crystal  space group  functional  result
YMg3Ag2  P63/mmc, No. 194  r2SCAN  nearest neighbours (Mg–Ag) 2.80 Å; nearest neighbours (Mg–Mg) 2.99 Å; nearest neighbours (Y–Ag) 3.16 Å
ordered Na0.5Li0.5ZnCl3  C2/c, No. 15  r2SCAN+rVV10  formation energy -1.70 eV per atom
CaMg2Pd3  P4/mmm  r2SCAN  permittivity at 633 nm (ε1) -9.5; permittivity at 633 nm (ε2) 9.5
BiCrTeO6  P-31c, No. 163  r2SCAN+U  electron mass (in the ab plane) 0.99 m_e; electron mass (along c) 0.71 m_e
Sr2CaTaO6  P21/c  r2SCAN  bulk over shear modulus 2.08; longitudinal sound speed 5.79 km/s; transverse sound speed 3.13 km/s; mean sound speed 3.50 km/s; Debye temperature 429 K; minimum lattice thermal conductivity 1.1 W/(m K)
La6Bi2PTe3  C2/m, No. 12  r2SCAN+rVV10  field gradient Vzz (Bi) 4.05 ×10²¹ V/m²; field gradient's asymmetry (Bi) 0.19; quadrupole coupling size (Bi) 41.3 MHz; highest NQR line (Bi) 6.86 MHz; field gradient Vzz (P) -0.83 ×10²¹ V/m²; field gradient's asymmetry (P) 0.31
Ag2SnTe3  Cc  r2SCAN+rVV10  nearest neighbours (Ag–Te) 2.74 Å; nearest neighbours (Sn–Te) 2.74 Å
NpAsP  P4/nmm, No. 129  r2SCAN  volume 20.7 Å³ per atom
BaBeUN3  P21/m, No. 11  r2SCAN  magnetic moment 0.00 μB per atom
K3CeU2S6  C2/m, No. 12  r2SCAN+rVV10  effective density of valence states at 300 K 3.6e+20 per cm³; distance to the next valence band of its spin 0.00 eV; distance to the valence top of the other spin 2.72 eV
Y3Co2Ga  P4/mmm, No. 123  r2SCAN  states at the Fermi level per eV per atom of its element (Y 4d) 0.41; states at the Fermi level per eV per atom of its element (Co 3d) 0.19; states at the Fermi level per eV per atom of its element (Ga 4s) 0.017; states at the Fermi level per eV per atom of its element (Ga 4p) 0.40
Pd8SbP2  C2/m, No. 12  r2SCAN  states at the Fermi level 0.32 per eV per atom
K2Ni2TeO6  C2/m  r2SCAN+U  calculated band gap 3.15 eV
Pb2(HF2)(PF6)F2  P-1, No. 2  r2SCAN+rVV10  elastic constant (C45) -1.7 GPa; elastic constant (C46) 2.0 GPa; elastic constant (C56) -2.9 GPa
Eu2FeSbO6  C2/m  r2SCAN+U  states at Fermi level with spin-orbit coupling 0.99 per eV per atom
KTl3F6  I4/m, No. 87  r2SCAN  formation energy -2.20 eV per atom